{"compound": "hydroxylated wurtzite ZnO(0001), with 5.6 bridging OH per nm²", "system": "reaction O-H* + O-ZnCl* → (O)2Zn* + HCl (later ligand exchange; following O-H* + ZnCl2 → O-ZnCl* + HCl; the grafted Zn is bonded to one O and one OH of the surface), 1.08 nm² cell", "method": "transition-state theory on HSE06-D3(BJ)//r2SCAN+rVV10", "remark": "r2SCAN+rVV10 missed its lab check on barriers; the polar slab has an unscreened field; the products lie above the transition state; the saddle may be that of another motion", "log10 of the rate constant of crossing the barrier in s⁻¹ (100 °C)": -21.9, "log10 of the rate constant of crossing the barrier in s⁻¹ (200 °C)": -14.3, "log10 of the rate constant of crossing the barrier in s⁻¹ (300 °C)": -9.4, "log10 of the rate constant of crossing the barrier in s⁻¹ (400 °C)": -5.9}
{"compound": "4H-SiC", "system": "S_C–Cᵢ pair, 4H polytype, charge +1, spin 1/2, on the hexagonal site of C, about C1 symmetry, nucleus: Si with 4 C at 1.86 to 1.89 Å, 2.25 Å from the atom with the most spin", "method": "HSE06", "net spin on the atom (in its Voronoi cell) [electrons]": 0.030, "net s spin on the atom (in its PAW sphere) [electrons]": 0.003, "net p spin on the atom (in its PAW sphere) [electrons]": -0.001, "net d spin on the atom (in its PAW sphere) [electrons]": 0.014}
{"compound": "free-standing (001) slab of antipolar orthorhombic (Pbca) ZrO₂ with 5 cation layers", "system": "indices based on a 10.1 × 5.3 × 5.1 Å unit cell, bare surfaces", "method": "one-shot HSE06 on r2SCAN+rVV10 orbitals and geometries", "remark": "not checked against measurements; it may have no barrier to the lower form; only metastable", "surface energy (mean of both faces) [J/m2]": 1.67, "energy relative to the bulk monoclinic (P21/c) phase [meV per cation]": 608.1}
{"compound": "amorphous-phase La₂Si₂O₇", "system": "reaction La-O + HBr → La-Br + H-O of one molecule with one La-O bond, at one representative 2.46 Å La–O bond, attacked La coordinated by 6 O, leaving O by 1 Si and 2 La at 120° and 132° to that bond", "method": "r2SCAN+rVV10", "remark": "a learned potential made the glass; other bonds change too; the molecule falls apart with no barrier; includes a lasting rearrangement of the glass", "zero-point correction to the reaction energy (from the free gas and the empty glass) [eV]": 0.17}
{"compound": "a-In–Ga–Zn–O with cation ratio In:Ga:Zn = 3:2:1", "system": "In atom (with a share of the trapped electrons; neighbours O at 2.08, 2.28, 2.34 and 2.40 Å; nearest metal Ga at 2.79 Å; 4.92 Å from the defect) at interstitial H (charge -1; as a hydroxyl; nearest metals Ga at 2.3 Å, Ga at 2.6 Å, Zn at 2.6 Å, Ga at 2.7 Å and In at 2.9 Å)", "method": "r²SCAN", "remark": "such values missed their lab check, which had only other elements; a learned potential made the glass; it may ionize in a larger cell; metals trap two of the electrons, and in HSE06 such forms are almost never as stable as charge +1", "quadrupole coupling C_Q of ¹¹⁵In [MHz]": -300, "field-gradient asymmetry η": 0.62}
{"compound": "parallel bilayer of H-WTe2 on SnS2 with its upper layer shifted 5/12 of the cell's long diagonal from AbC CaC stacking", "system": "sites lettered from the bottom, anions in capitals, strained to a common lattice, AbC AbA is at 1/3", "method": "r2SCAN+rVV10", "remark": "not checked against measurements; rough, as the gap is nearly or fully closed", "energy relative to AbC AbA stacking [meV per unit cell]": 7.60, "interlayer spacing between the facing atomic planes [Å]": 3.391, "electrostatic potential step (vacuum above minus below) [mV]": 165.6}
{"compound": "polar orthorhombic (Pca21) Hf₀.₅Zr₀.₅O₂ with Ti on 12.5% of the cation sites", "system": "Hf₁₄Zr₁₄Ti₄O₆₄ SQS (one configuration), (001) film, in-plane strain -2% biaxial, single domain, long axis labelled 1, polarization axis labelled 3 with its sense taken from the fluorite parent", "method": "r²SCAN", "remark": "not checked against measurements", "piezoelectric constant e33 [C/m²]": -0.99, "piezoelectric constant e31 [C/m²]": -2.13, "piezoelectric constant e32 [C/m²]": -2.23, "piezoelectric constant e15 [C/m²]": -0.32, "piezoelectric constant e24 [C/m²]": 0.90}
{"compound": "α-Al₂O₃", "system": "Si_Al–Si_Al pair, charge -1, spin 1/2, about C3 symmetry, nucleus: Al with 6 O at 1.84 to 2.01 Å, 4.37 Å from the atom with the most spin, mean of 3 alike", "method": "HSE06", "remark": "this charge is never the stable one; the isotropic part lacks core polarization", "isotropic ²⁷Al hyperfine coupling a [MHz]": 8.07, "axial ²⁷Al hyperfine coupling b (A∥ = a + 2b) [MHz]": 0.66}
{"compound": "reaction SiHCl₃* → SiHCl₂* + Cl* on Si-terminated C54-TiSi₂(111) precovered with 10.3 Cl per nm²", "system": "slab area 1.36 × 10⁻¹⁴ cm² per cell", "method": "optB88-vdW//rev-vdW-DF2", "remark": "the same calculation in rev-vdW-DF2 missed its lab check on clean surfaces' barriers; the layer has a lower arrangement that the search missed; the surface itself rearranges; counts from the reactant's rearranged layer; the top may be too high, as its layer is in a higher form than the reactant's; may include a further rebuilding of the surface", "energy of the transition state relative to the gas-phase reactant [eV]": 1.75}
{"compound": "cubic ZnSe", "system": "Au_Zn center, lowest-energy configuration for each charge state", "method": "r²SCAN", "remark": "not checked against measurements", "transition level above valence band (0/-1) [eV]": 0.52, "pressure coefficient of the transition level's height above the valence band (0/-1) [meV/GPa]": 0, "pressure coefficient of the transition level's depth below the conduction band (0/-1) [meV/GPa]": 66, "experiment": "ZnSe (F-43m): defect level above the valence band = 550 meV (for Au, acceptor, approximate value, unstrained ZnSe)"}
{"compound": "interstitial S at a high-Σ asymmetric grain boundary in bcc Mo (Σ75, (3 4̄ 0)/(2 1̄1 10), 52.2°)", "system": "MLIP stability rank 85/93 (rank 1 most stable), solute coverage 0.67 atoms/nm²", "method": "PBEsol + Landauer transport", "remark": "the same calculation in r2SCAN missed its lab check on pure metals' clean boundaries; the solute changed the boundary's structure", "specific resistance added to the clean boundary's [fΩ m²]": 0.099, "specific resistance [fΩ m²]": 1.01, "mean electron reflection probability (incident from the (3 -4 0) grain) [%]": 55.3, "mean electron reflection probability (incident from the (2 -11 10) grain) [%]": 54.7, "Landauer conductance per area [×10¹⁵ S/m²]": 0.5471}
{"compound": "CaF2", "space_group": "Fm-3m", "system": "vacancy of F next to a vacancy of F, in its lowest form at each charge", "method": "DD-r2SCAN", "remark": "not checked against measurements", "transition level above valence band (+1/0) [eV]": 9.79, "pressure coefficient of the transition level's height above the valence band (+1/0) [meV/GPa]": 5, "pressure coefficient of the transition level's depth below the conduction band (+1/0) [meV/GPa]": 66}
{"compound": "CO₂* → CO* + O* on the Sc/Si-terminated ScSi(010) surface (lattice constants c < a < b)", "method": "harmonic transition-state theory on RPBE//rev-vdW-DF2", "remark": "the saddle has no imaginary mode on a rigid slab", "log10 of the forward rate constant in s⁻¹ (200 °C)": 4.6, "log10 of the forward rate constant in s⁻¹ (300 °C)": 6.1, "log10 of the forward rate constant in s⁻¹ (400 °C)": 7.2, "log10 of the backward rate constant in s⁻¹ (300 °C, per site at unit coverages)": 1.9, "log10 of the reaction probability per collision from the gas (300 °C)": 0.0}
{"compound": "bare aluminum (111) substrate", "system": "band of the Al-Cl stretch of Cl bonded to Al and Mo (mixed with the motion of the slab's own bonds; the lower in wavenumber of 2 such; 2 modes per cell) at the reacting site after the step MoCl4* → MoCl3* + Cl* (earlier: MoCl5 dissociates at its bond to Cl), computational cell 1.1 nm² in area", "method": "PBEsol", "remark": "such values missed their lab check in r2SCAN+rVV10; the product may have lower forms", "harmonic wavenumber (intensity-weighted mean) [cm-1]": 366}
{"compound": "the reaction SiH3Cl* → SiH2Cl* + H* on Si-terminated CoSi2(111) precovered with 1.8 PF3 per nm²", "system": "1.12 nm² cell", "method": "r2SCAN+rVV10//rev-vdW-DF2", "remark": "the same calculation in rev-vdW-DF2 missed its lab check on clean surfaces' barriers; the saddle is mainly another motion than the bond's breaking; DFT didn't follow the whole path", "activation barrier from the adsorbed reactant [eV]": 0.46, "reverse activation barrier from the separately adsorbed products [eV]": 1.68}
{"compound": "SnSSe-on-ZrS₂ bilayer with the SnSSe layer ordered Se-Sn-S upward, in the intermediate stacking midway between AbC AcB and AbC BaC", "system": "anion positions in capital letters, lowest plane first, strained to remove the lattice mismatch", "method": "optB86b-vdW", "remark": "not checked against measurements", "electrostatic potential step (vacuum above minus below) [mV]": -252.1}